Simulation summary

a learned potential, on a structure that the potential relaxed and DFT didn't predicts that CsNiO2 [I-42d] has an equilibrium volume V0 from ML force field relaxation only (no DFT relaxation) of 17.18 Å^3/atom, a ΔEf with both energy and relaxation from an ML potential instead of DFT of -1.191 eV atom⁻¹ and a MLP-predicted formation energy with respect to competing phases for a structure relaxed by the MLP only, without DFT of 136 meV per atom.

DFT (r2SCAN) predicts that NdCrS3 [Pnma] has an electron density-of-states effective mass of 0.53 m_e, a hole density-of-states effective mass of 0.72 m_e, a closest approach in energy of the next band to the lowest conduction band in the vicinity of the CBM of 0.40 eV, a m*e along the lightest axis of 0.36 m_e, a largest principal value of the conduction-band effective mass tensor of 0.82 m_e and an energy separation between the CBM and the opposite-spin conduction band edge of 0.00 eV.